Relaxed structures from a DFT study of atomic Cl adsorbed on Si-terminated PtSi(011) (axes b < a < c) precovered with 10.1 F per nm²

They can include metastable forms and reference structures, such as a clean host or a free molecule. Learned potentials proposed many of the starting structures, and made any amorphous part.

A slab (F16Pt48Si48), relaxed in rev-vdW-DF2 with the first 48 atoms held:
112
Lattice="13.2958 0 0 -5.9615 11.8844 0 0 0 25" pbc="T T F"
Si 6.135 1.099 6
Si 12.101 1.52 6
Si 1.321 4.07 6
Si 7.286 4.491 6
Si -3.494 7.041 6
Si 2.472 7.462 6
Si 4.988 10.012 6
Si -2.342 10.433 6
Pt 3.877 0.831 6.859
Pt 8.06 2.352 6.859
Pt -0.938 3.802 6.859
Pt 3.245 5.323 6.859
Pt 7.544 6.773 6.859
Pt -1.569 8.294 6.859
Pt 2.729 9.744 6.859
Pt 6.912 11.265 6.859
Pt 10.164 0.376 7.21
Pt 1.167 1.826 7.21
Pt 5.35 3.347 7.21
Pt 9.648 4.797 7.21
Pt 0.535 6.318 7.21
Pt 4.834 7.768 7.21
Pt -4.279 9.289 7.21
Pt 0.019 10.739 7.21
Si 7.906 0.108 8.069
Si 10.422 2.658 8.069
Si 3.091 3.079 8.069
Si 5.607 5.629 8.069
Si -1.723 6.051 8.069
Si 0.793 8.601 8.069
Si 6.758 9.022 8.069
Si -4.021 11.572 8.069
Si 4.608 0.151 9.099
Si 7.124 2.701 9.099
Si -0.206 3.122 9.099
Si 2.31 5.672 9.099
Si 8.275 6.093 9.099
Si -2.505 8.643 9.099
Si 3.461 9.065 9.099
Si 5.977 11.615 9.099
Pt 0.567 0.984 9.958
Pt 4.866 2.433 9.958
Pt 9.049 3.955 9.958
Pt 0.051 5.405 9.958
Pt 4.234 6.926 9.958
Pt 8.533 8.376 9.958
Pt -0.58 9.897 9.958
Pt 3.719 11.347 9.958
Pt 6.938 0.448 10.177
Pt 2.115 3.397 10.238
Pt -2.691 6.39 10.177
Pt 5.782 9.339 10.238
Pt 6.393 4.978 10.343
Pt -3.236 10.92 10.343
Pt 11.164 1.991 10.395
Pt 1.535 7.933 10.395
Si 8.869 1.677 11.1
Si 4.128 4.612 11.084
Si -0.759 7.62 11.1
Si 7.795 10.555 11.084
Si 2.857 1.319 11.16
Si -1.961 4.296 11.171
Si 6.525 7.261 11.161
Si 1.707 10.238 11.17
Si 5.629 1.76 12.211
Si 0.674 4.431 12.178
Si 9.296 7.702 12.211
Si 4.341 10.373 12.178
Si -0.569 1.165 12.276
Si 8.018 4.311 12.347
Si 3.098 7.107 12.276
Si -1.61 10.253 12.346
Pt 9.995 5.452 12.821
Pt 0.367 11.394 12.821
Pt 1.441 2.167 12.984
Pt 2.878 4.869 12.988
Pt 5.108 8.11 12.984
Pt 6.545 10.812 12.988
Pt 10.324 0.848 13.073
Pt 7.812 2.109 13.102
Pt 0.696 6.79 13.073
Pt -1.817 8.051 13.102
Pt 3.744 0.642 13.248
Pt 5.657 4.159 13.159
Pt 7.411 6.585 13.249
Pt -3.972 10.101 13.158
Pt -1.264 3.396 13.283
Pt 2.403 9.338 13.283
Si 4.485 2.616 14.526
Si -0.509 5.289 14.541
Si 8.152 8.559 14.526
Si 3.158 11.232 14.541
Si 1.554 0.222 14.554
Si 5.219 6.165 14.554
Si 10.618 2.406 14.909
Si 0.988 8.349 14.909
F 0.139 0.17 15.339
F 3.803 6.11 15.339
F 8.018 0.102 15.446
F 3.285 3.216 15.413
F -1.61 6.044 15.447
F 6.954 9.161 15.414
F 9.327 3.177 15.471
F -0.303 9.121 15.47
F 5.486 1.99 15.612
F 0.537 4.733 15.624
F 9.155 7.935 15.611
F 4.203 10.676 15.624
F 2.515 0.334 15.854
F 6.18 6.279 15.854
F 11.217 1.728 16.217
F 1.588 7.673 16.218

A slab (F16Pt48Si48), relaxed in rev-vdW-DF2 with the first 48 atoms held:
112
Lattice="13.2958 0 0 -5.9615 11.8844 0 0 0 25" pbc="T T F"
Si 6.135 1.099 6
Si 12.101 1.52 6
Si 1.321 4.07 6
Si 7.286 4.491 6
Si -3.494 7.041 6
Si 2.472 7.462 6
Si 4.988 10.012 6
Si -2.342 10.433 6
Pt 3.877 0.831 6.859
Pt 8.06 2.352 6.859
Pt -0.938 3.802 6.859
Pt 3.245 5.323 6.859
Pt 7.544 6.773 6.859
Pt -1.569 8.294 6.859
Pt 2.729 9.744 6.859
Pt 6.912 11.265 6.859
Pt 10.164 0.376 7.21
Pt 1.167 1.826 7.21
Pt 5.35 3.347 7.21
Pt 9.648 4.797 7.21
Pt 0.535 6.318 7.21
Pt 4.834 7.768 7.21
Pt -4.279 9.289 7.21
Pt 0.019 10.739 7.21
Si 7.906 0.108 8.069
Si 10.422 2.658 8.069
Si 3.091 3.079 8.069
Si 5.607 5.629 8.069
Si -1.723 6.051 8.069
Si 0.793 8.601 8.069
Si 6.758 9.022 8.069
Si -4.021 11.572 8.069
Si 4.608 0.151 9.099
Si 7.124 2.701 9.099
Si -0.206 3.122 9.099
Si 2.31 5.672 9.099
Si 8.275 6.093 9.099
Si -2.505 8.643 9.099
Si 3.461 9.065 9.099
Si 5.977 11.615 9.099
Pt 0.567 0.984 9.958
Pt 4.866 2.433 9.958
Pt 9.049 3.955 9.958
Pt 0.051 5.405 9.958
Pt 4.234 6.926 9.958
Pt 8.533 8.376 9.958
Pt -0.58 9.897 9.958
Pt 3.719 11.347 9.958
Pt 1.515 7.867 10.25
Pt 6.98 0.462 10.338
Pt 11.164 1.964 10.302
Pt 2.143 3.435 10.321
Pt 6.35 4.954 10.309
Pt -2.661 6.422 10.314
Pt 5.809 9.413 10.338
Pt -3.265 10.891 10.304
Si 2.867 1.292 11.13
Si 8.945 1.668 11.143
Si -1.94 4.268 11.122
Si 4.111 4.636 11.131
Si 6.554 7.256 11.121
Si -0.699 7.614 11.141
Si 1.711 10.182 11.116
Si 7.794 10.584 11.149
Si 12.634 1.312 12.211
Si 5.649 1.584 12.195
Si 7.912 4.295 12.181
Si 0.878 4.502 12.203
Si 3.062 7.276 12.164
Si 9.38 7.539 12.198
Si -1.599 10.3 12.233
Si 4.482 10.489 12.262
Pt 5.151 8.171 12.941
Pt 10.323 0.823 13.046
Pt 1.422 2.203 12.957
Pt 5.584 3.836 12.967
Pt 9.959 5.242 12.955
Pt 0.764 6.755 12.952
Pt -3.99 9.795 12.962
Pt 2.567 9.419 13.109
Pt 3.731 0.633 13.221
Pt 7.876 2.114 13.216
Pt -1.087 3.609 13.218
Pt 3.132 5.141 13.223
Pt 7.437 6.593 13.213
Pt -1.655 8.134 13.234
Pt 6.762 11.047 13.227
Pt 0.518 11.338 13.202
Si 9.272 3.632 14.548
Si 8.114 8.511 14.548
Si 8.501 0.075 14.621
Si 0.787 0.631 14.602
Si 4.362 2.573 14.558
Si -0.426 5.522 14.579
Si 4.524 6.604 14.581
Si -0.262 9.6 14.593
F 3.199 3.292 15.425
F 3.165 10.672 15.405
F 10.407 2.943 15.463
F 5.631 5.89 15.51
F -1.56 6.22 15.492
F 0.816 8.812 15.494
F 6.967 9.19 15.464
F -4.067 11.811 15.538
F 8.264 4.252 15.628
F -0.219 1.265 15.68
F 5.298 1.972 15.71
F 0.546 4.88 15.682
F 3.517 7.229 15.662
F 9.091 7.885 15.657
F -1.286 10.177 15.686
F 8.206 0.97 15.935

A slab (F16Pt48Si48), relaxed in rev-vdW-DF2 with the first 48 atoms held:
112
Lattice="13.2958 0 0 -5.9615 11.8844 0 0 0 25" pbc="T T F"
Si 6.135 1.099 6
Si 12.101 1.52 6
Si 1.321 4.07 6
Si 7.286 4.491 6
Si -3.494 7.041 6
Si 2.472 7.462 6
Si 4.988 10.012 6
Si -2.342 10.433 6
Pt 3.877 0.831 6.859
Pt 8.06 2.352 6.859
Pt -0.938 3.802 6.859
Pt 3.245 5.323 6.859
Pt 7.544 6.773 6.859
Pt -1.569 8.294 6.859
Pt 2.729 9.744 6.859
Pt 6.912 11.265 6.859
Pt 10.164 0.376 7.21
Pt 1.167 1.826 7.21
Pt 5.35 3.347 7.21
Pt 9.648 4.797 7.21
Pt 0.535 6.318 7.21
Pt 4.834 7.768 7.21
Pt -4.279 9.289 7.21
Pt 0.019 10.739 7.21
Si 7.906 0.108 8.069
Si 10.422 2.658 8.069
Si 3.091 3.079 8.069
Si 5.607 5.629 8.069
Si -1.723 6.051 8.069
Si 0.793 8.601 8.069
Si 6.758 9.022 8.069
Si -4.021 11.572 8.069
Si 4.608 0.151 9.099
Si 7.124 2.701 9.099
Si -0.206 3.122 9.099
Si 2.31 5.672 9.099
Si 8.275 6.093 9.099
Si -2.505 8.643 9.099
Si 3.461 9.065 9.099
Si 5.977 11.615 9.099
Pt 0.567 0.984 9.958
Pt 4.866 2.433 9.958
Pt 9.049 3.955 9.958
Pt 0.051 5.405 9.958
Pt 4.234 6.926 9.958
Pt 8.533 8.376 9.958
Pt -0.58 9.897 9.958
Pt 3.719 11.347 9.958
Pt 6.328 4.896 10.242
Pt 1.522 7.879 10.239
Pt -3.287 10.831 10.243
Pt 11.176 1.969 10.29
Pt 2.17 3.443 10.326
Pt -2.671 6.445 10.344
Pt 5.837 9.418 10.344
Pt 6.971 0.489 10.36
Si 2.842 1.266 11.091
Si 8.96 1.66 11.145
Si -1.937 4.268 11.105
Si 4.133 4.63 11.142
Si 6.525 7.228 11.097
Si -0.689 7.604 11.147
Si 1.701 10.194 11.116
Si 7.813 10.584 11.167
Si -0.511 1.361 12.222
Si 7.841 4.242 12.152
Si 0.857 4.559 12.191
Si 3.215 7.284 12.171
Si -1.656 10.24 12.195
Si 5.569 1.558 12.27
Si 9.308 7.504 12.27
Si 4.461 10.535 12.279
Pt 9.937 5.169 12.916
Pt 0.796 6.805 12.939
Pt 10.357 0.875 13.033
Pt 5.497 3.786 13.021
Pt -4.09 9.732 13.026
Pt 3.665 0.445 13.068
Pt 7.38 6.403 13.07
Pt 5.402 8.383 13.149
Pt 2.589 9.363 13.069
Pt 7.833 2.074 13.194
Pt 1.653 2.425 13.156
Pt -1.069 3.604 13.196
Pt 3.094 5.12 13.216
Pt -1.692 8.117 13.229
Pt 6.73 11.054 13.225
Pt 0.542 11.303 13.167
Si 0.791 0.704 14.537
Si 9.205 3.604 14.529
Si -0.459 5.561 14.522
Si 4.534 6.657 14.502
Si 8.5 0.065 14.585
Si 3.675 2.977 14.56
Si 7.386 8.964 14.577
Si -0.296 9.607 14.57
F 4.309 1.737 15.399
F 10.333 2.915 15.45
F 5.598 5.862 15.411
F -1.635 6.297 15.366
F 8.009 7.69 15.377
F 3.197 10.678 15.361
F -4.079 11.82 15.437
F 0.753 8.799 15.484
F -0.224 1.319 15.615
F 8.202 4.253 15.594
F 3.497 7.255 15.568
F -1.317 10.223 15.644
F 0.446 4.956 15.695
F 3.294 3.908 15.829
F 8.152 0.929 15.908
F 7.011 9.846 15.882

A slab (F16Pt48Si48), relaxed in rev-vdW-DF2 with the first 48 atoms held:
112
Lattice="13.2958 0 0 -5.9615 11.8844 0 0 0 25" pbc="T T F"
Si 6.135 1.099 6
Si 12.101 1.52 6
Si 1.321 4.07 6
Si 7.286 4.491 6
Si -3.494 7.041 6
Si 2.472 7.462 6
Si 4.988 10.012 6
Si -2.342 10.433 6
Pt 3.877 0.831 6.859
Pt 8.06 2.352 6.859
Pt -0.938 3.802 6.859
Pt 3.245 5.323 6.859
Pt 7.544 6.773 6.859
Pt -1.569 8.294 6.859
Pt 2.729 9.744 6.859
Pt 6.912 11.265 6.859
Pt 10.164 0.376 7.21
Pt 1.167 1.826 7.21
Pt 5.35 3.347 7.21
Pt 9.648 4.797 7.21
Pt 0.535 6.318 7.21
Pt 4.834 7.768 7.21
Pt -4.279 9.289 7.21
Pt 0.019 10.739 7.21
Si 7.906 0.108 8.069
Si 10.422 2.658 8.069
Si 3.091 3.079 8.069
Si 5.607 5.629 8.069
Si -1.723 6.051 8.069
Si 0.793 8.601 8.069
Si 6.758 9.022 8.069
Si -4.021 11.572 8.069
Si 4.608 0.151 9.099
Si 7.124 2.701 9.099
Si -0.206 3.122 9.099
Si 2.31 5.672 9.099
Si 8.275 6.093 9.099
Si -2.505 8.643 9.099
Si 3.461 9.065 9.099
Si 5.977 11.615 9.099
Pt 0.567 0.984 9.958
Pt 4.866 2.433 9.958
Pt 9.049 3.955 9.958
Pt 0.051 5.405 9.958
Pt 4.234 6.926 9.958
Pt 8.533 8.376 9.958
Pt -0.58 9.897 9.958
Pt 3.719 11.347 9.958
Pt 1.511 7.879 10.25
Pt -3.288 10.841 10.241
Pt 11.178 1.965 10.303
Pt 2.164 3.431 10.341
Pt 6.35 4.941 10.296
Pt -2.667 6.414 10.312
Pt 5.816 9.425 10.341
Pt 6.977 0.493 10.353
Si 2.847 1.264 11.111
Si -1.949 4.26 11.116
Si 4.135 4.631 11.135
Si 6.554 7.249 11.106
Si -0.704 7.605 11.137
Si 1.711 10.2 11.117
Si 8.956 1.674 11.155
Si 7.797 10.586 11.158
Si 3.081 7.238 12.144
Si -0.515 1.361 12.238
Si 7.839 4.28 12.194
Si 0.82 4.523 12.193
Si 9.39 7.505 12.202
Si -1.603 10.279 12.191
Si 5.589 1.591 12.27
Si 4.493 10.51 12.274
Pt 9.919 5.202 12.94
Pt 0.753 6.771 12.947
Pt 5.159 8.174 12.924
Pt -4.007 9.759 12.941
Pt 10.367 0.857 13.035
Pt 5.502 3.812 13.041
Pt 3.703 0.472 13.086
Pt 2.587 9.38 13.082
Pt 7.848 2.102 13.212
Pt 1.631 2.394 13.191
Pt -1.111 3.589 13.211
Pt 3.05 5.065 13.199
Pt 7.426 6.591 13.201
Pt -1.649 8.151 13.235
Pt 6.789 11.09 13.237
Pt 0.58 11.332 13.173
Si -0.487 5.539 14.547
Si 4.456 6.585 14.52
Si 8.07 8.521 14.544
Si 8.547 0.073 14.59
Si 0.828 0.682 14.6
Si 3.658 3.013 14.595
Si 9.211 3.626 14.558
Si -0.236 9.627 14.573
F 4.306 1.752 15.398
F 5.576 5.884 15.443
F -1.647 6.272 15.408
F 6.912 9.225 15.429
F 3.222 10.672 15.365
F 10.346 2.949 15.482
F 0.818 8.823 15.486
F -4.071 11.77 15.509
F 8.208 4.27 15.628
F 3.444 7.216 15.589
F -0.194 1.284 15.681
F 0.435 4.922 15.702
F 9.017 7.89 15.675
F -1.259 10.236 15.651
F 8.214 0.939 15.917
F 3.327 3.916 15.897

A slab (ClF16Pt48Si48), relaxed in rev-vdW-DF2 with the first 48 atoms held:
113
Lattice="13.2958 0 0 -5.9615 11.8844 0 0 0 22.5" pbc="T T F"
Si 6.135 1.099 6
Si 12.101 1.52 6
Si 1.321 4.07 6
Si 7.286 4.491 6
Si -3.494 7.041 6
Si 2.472 7.462 6
Si 4.988 10.012 6
Si -2.342 10.433 6
Pt 3.877 0.831 6.859
Pt 8.06 2.352 6.859
Pt -0.938 3.802 6.859
Pt 3.245 5.323 6.859
Pt 7.544 6.773 6.859
Pt -1.569 8.294 6.859
Pt 2.729 9.744 6.859
Pt 6.912 11.265 6.859
Pt 10.164 0.376 7.21
Pt 1.167 1.826 7.21
Pt 5.35 3.347 7.21
Pt 9.648 4.797 7.21
Pt 0.535 6.318 7.21
Pt 4.834 7.768 7.21
Pt -4.279 9.289 7.21
Pt 0.019 10.739 7.21
Si 7.906 0.108 8.069
Si 10.422 2.658 8.069
Si 3.091 3.079 8.069
Si 5.607 5.629 8.069
Si -1.723 6.051 8.069
Si 0.793 8.601 8.069
Si 6.758 9.022 8.069
Si -4.021 11.572 8.069
Si 4.608 0.151 9.099
Si 7.124 2.701 9.099
Si -0.206 3.122 9.099
Si 2.31 5.672 9.099
Si 8.275 6.093 9.099
Si -2.505 8.643 9.099
Si 3.461 9.065 9.099
Si 5.977 11.615 9.099
Pt 0.567 0.984 9.958
Pt 4.866 2.433 9.958
Pt 9.049 3.955 9.958
Pt 0.051 5.405 9.958
Pt 4.234 6.926 9.958
Pt 8.533 8.376 9.958
Pt -0.58 9.897 9.958
Pt 3.719 11.347 9.958
Pt 6.944 0.435 10.273
Pt 11.176 1.974 10.28
Pt 2.113 3.412 10.296
Pt 6.37 4.941 10.258
Pt 1.579 7.925 10.269
Pt 5.78 9.338 10.312
Pt -3.275 10.917 10.266
Pt -2.67 6.424 10.395
Si 2.909 1.297 11.139
Si 8.908 1.678 11.103
Si -1.952 4.265 11.1
Si 4.11 4.628 11.111
Si 6.516 7.22 11.09
Si -0.672 7.638 11.12
Si 1.731 10.194 11.123
Si 7.749 10.607 11.118
Si -0.516 1.226 12.247
Si 5.777 1.545 12.207
Si -1.705 10.186 12.176
Si 4.528 10.482 12.199
Si 8.109 4.269 12.289
Si 0.925 4.514 12.277
Si 3.258 7.205 12.286
Si 9.269 7.558 12.28
Pt 0.88 6.817 12.847
Pt -3.991 9.837 12.848
Pt 10.42 0.876 12.887
Pt 5.699 3.847 12.86
Pt 1.49 2.22 13.006
Pt 0.317 11.111 12.962
Pt -1.092 3.519 13.11
Pt 7.319 6.489 13.119
Pt 3.79 0.667 13.224
Pt 7.942 2.098 13.156
Pt 3.138 5.026 13.155
Pt 10.061 5.426 13.211
Pt -1.728 7.954 13.248
Pt 5.171 8.329 13.224
Pt 2.587 9.553 13.223
Pt 6.672 10.916 13.177
Si -0.929 5.78 14.095
Si 7.494 8.779 14.1
Si 4.527 2.646 14.49
Si 3.181 11.576 14.488
Si -0.412 9.511 14.562
Si 1.098 1.611 15.251
F 7.954 0.381 15.355
F 3.434 3.43 15.402
Si 9.517 4.687 15.367
Si 4.646 7.481 15.354
F -0.154 0.629 15.486
F 3.122 7.008 15.517
F 0.705 8.821 15.494
F 5.457 1.983 15.615
F 7.97 4.317 15.562
F -1.429 10.153 15.624
F -0.629 5.605 15.659
F 5.514 6.176 15.695
F 4.135 11.038 15.659
F 10.315 3.355 15.761
F 2.32 0.834 15.94
F 0.776 2.888 16.144
Cl 8.025 8.569 16.071
F 9.838 5.769 16.486
F 4.885 8.507 16.539

A slab (ClF16Pt48Si48), relaxed in rev-vdW-DF2 with the first 48 atoms held:
113
Lattice="13.2958 0 0 -5.9615 11.8844 0 0 0 22.5" pbc="T T F"
Si 6.135 1.099 6
Si 12.101 1.52 6
Si 1.321 4.07 6
Si 7.286 4.491 6
Si -3.494 7.041 6
Si 2.472 7.462 6
Si 4.988 10.012 6
Si -2.342 10.433 6
Pt 3.877 0.831 6.859
Pt 8.06 2.352 6.859
Pt -0.938 3.802 6.859
Pt 3.245 5.323 6.859
Pt 7.544 6.773 6.859
Pt -1.569 8.294 6.859
Pt 2.729 9.744 6.859
Pt 6.912 11.265 6.859
Pt 10.164 0.376 7.21
Pt 1.167 1.826 7.21
Pt 5.35 3.347 7.21
Pt 9.648 4.797 7.21
Pt 0.535 6.318 7.21
Pt 4.834 7.768 7.21
Pt -4.279 9.289 7.21
Pt 0.019 10.739 7.21
Si 7.906 0.108 8.069
Si 10.422 2.658 8.069
Si 3.091 3.079 8.069
Si 5.607 5.629 8.069
Si -1.723 6.051 8.069
Si 0.793 8.601 8.069
Si 6.758 9.022 8.069
Si -4.021 11.572 8.069
Si 4.608 0.151 9.099
Si 7.124 2.701 9.099
Si -0.206 3.122 9.099
Si 2.31 5.672 9.099
Si 8.275 6.093 9.099
Si -2.505 8.643 9.099
Si 3.461 9.065 9.099
Si 5.977 11.615 9.099
Pt 0.567 0.984 9.958
Pt 4.866 2.433 9.958
Pt 9.049 3.955 9.958
Pt 0.051 5.405 9.958
Pt 4.234 6.926 9.958
Pt 8.533 8.376 9.958
Pt -0.58 9.897 9.958
Pt 3.719 11.347 9.958
Pt 6.932 0.43 10.258
Pt 11.184 1.992 10.309
Pt 6.367 4.936 10.287
Pt 1.555 7.93 10.297
Pt 5.784 9.348 10.266
Pt -3.275 10.911 10.278
Pt 2.145 3.426 10.354
Pt -2.677 6.406 10.363
Si 8.899 1.674 11.097
Si 4.124 4.641 11.113
Si 6.534 7.233 11.1
Si -0.695 7.613 11.122
Si 1.73 10.207 11.129
Si 7.75 10.607 11.111
Si 2.887 1.295 11.165
Si -1.914 4.266 11.172
Si 5.769 1.544 12.195
Si 7.958 4.283 12.218
Si 0.893 4.54 12.204
Si 3.172 7.282 12.202
Si -1.732 10.253 12.187
Si 4.527 10.5 12.174
Si -0.527 1.291 12.28
Si 9.362 7.529 12.271
Pt 10.405 0.888 12.908
Pt 5.633 3.829 12.911
Pt 0.846 6.824 12.906
Pt -4.02 9.81 12.874
Pt 9.96 5.239 13.039
Pt 0.325 11.138 12.957
Pt 7.935 2.142 13.138
Pt 1.488 2.271 13.061
Pt 5.202 8.295 13.095
Pt 6.657 10.939 13.147
Pt 3.782 0.672 13.243
Pt 3.156 5.108 13.21
Pt 7.391 6.542 13.154
Pt -1.661 8.096 13.222
Pt 2.611 9.571 13.226
Pt -1.026 3.663 13.282
Si 7.443 8.828 14.135
Si 3.275 11.536 14.537
Si 4.565 2.57 14.57
Si -0.278 5.607 14.569
Si 4.508 6.585 14.583
Si -0.3 9.564 14.6
Si 1.16 1.429 15.246
Si 9.587 4.561 15.263
F 8.066 0.329 15.421
F -0.151 0.509 15.432
F 3.507 3.302 15.545
F 8.319 3.589 15.475
F 5.637 5.875 15.492
F -1.378 6.355 15.498
F 0.823 8.862 15.52
F 5.563 1.89 15.626
F 0.767 5.099 15.669
F 3.483 7.149 15.68
F -1.316 10.159 15.69
F 4.235 10.926 15.67
F 2.356 0.476 15.754
F 10.791 3.732 15.931
F 9.286 5.798 16.218
Cl 7.699 8.694 16.16
F 0.977 2.538 16.363

A slab (F16Pt48Si48), relaxed in rev-vdW-DF2 with the first 48 atoms held:
112
Lattice="13.2958 0 0 -5.9615 11.8844 0 0 0 22.5" pbc="T T F"
Si 6.135 1.099 6
Si 12.101 1.52 6
Si 1.321 4.07 6
Si 7.286 4.491 6
Si -3.494 7.041 6
Si 2.472 7.462 6
Si 4.988 10.012 6
Si -2.342 10.433 6
Pt 3.877 0.831 6.859
Pt 8.06 2.352 6.859
Pt -0.938 3.802 6.859
Pt 3.245 5.323 6.859
Pt 7.544 6.773 6.859
Pt -1.569 8.294 6.859
Pt 2.729 9.744 6.859
Pt 6.912 11.265 6.859
Pt 10.164 0.376 7.21
Pt 1.167 1.826 7.21
Pt 5.35 3.347 7.21
Pt 9.648 4.797 7.21
Pt 0.535 6.318 7.21
Pt 4.834 7.768 7.21
Pt -4.279 9.289 7.21
Pt 0.019 10.739 7.21
Si 7.906 0.108 8.069
Si 10.422 2.658 8.069
Si 3.091 3.079 8.069
Si 5.607 5.629 8.069
Si -1.723 6.051 8.069
Si 0.793 8.601 8.069
Si 6.758 9.022 8.069
Si -4.021 11.572 8.069
Si 4.608 0.151 9.099
Si 7.124 2.701 9.099
Si -0.206 3.122 9.099
Si 2.31 5.672 9.099
Si 8.275 6.093 9.099
Si -2.505 8.643 9.099
Si 3.461 9.065 9.099
Si 5.977 11.615 9.099
Pt 0.567 0.984 9.958
Pt 4.866 2.433 9.958
Pt 9.049 3.955 9.958
Pt 0.051 5.405 9.958
Pt 4.234 6.926 9.958
Pt 8.533 8.376 9.958
Pt -0.58 9.897 9.958
Pt 3.719 11.347 9.958
Pt 6.931 0.435 10.259
Pt 11.181 1.998 10.312
Pt 6.369 4.935 10.283
Pt 1.552 7.931 10.296
Pt 5.795 9.343 10.267
Pt -3.276 10.911 10.273
Pt 2.144 3.425 10.357
Pt -2.683 6.413 10.361
Si 8.898 1.673 11.104
Si 4.124 4.642 11.105
Si 6.527 7.227 11.134
Si -0.699 7.613 11.12
Si 1.73 10.211 11.128
Si 7.763 10.592 11.115
Si 2.888 1.293 11.164
Si -1.92 4.274 11.171
Si 5.769 1.552 12.199
Si 7.947 4.308 12.218
Si 0.882 4.531 12.206
Si 3.163 7.283 12.195
Si -1.713 10.269 12.184
Si 4.52 10.507 12.176
Si -0.535 1.28 12.279
Si 9.361 7.567 12.262
Pt 10.403 0.901 12.919
Pt 5.628 3.839 12.91
Pt 0.835 6.817 12.901
Pt -3.99 9.849 12.916
Pt 9.95 5.258 13.039
Pt 0.337 11.154 12.965
Pt 7.933 2.163 13.142
Pt 1.475 2.263 13.06
Pt 5.19 8.279 13.099
Pt 6.656 10.916 13.14
Pt 3.777 0.671 13.245
Pt 3.144 5.102 13.198
Pt 7.419 6.569 13.199
Pt -1.656 8.117 13.219
Pt 2.609 9.568 13.226
Pt -1.047 3.664 13.282
Si 7.481 8.829 14.137
Si 3.263 11.541 14.536
Si 4.559 2.575 14.566
Si -0.307 5.613 14.563
Si 4.484 6.569 14.582
Si -0.293 9.578 14.606
Si 1.156 1.437 15.252
Si 9.545 4.638 15.272
F 8.06 0.337 15.425
F -0.146 0.508 15.446
F 3.5 3.306 15.541
F 8.287 3.655 15.485
F 5.61 5.876 15.505
F -1.401 6.386 15.481
F 0.824 8.866 15.524
F 5.561 1.902 15.623
F 0.725 5.105 15.674
F 3.454 7.142 15.67
F -1.306 10.177 15.696
F 4.223 10.925 15.668
F 2.359 0.497 15.768
F 10.744 3.845 15.987
F 9.21 5.905 16.179
F 0.967 2.553 16.361
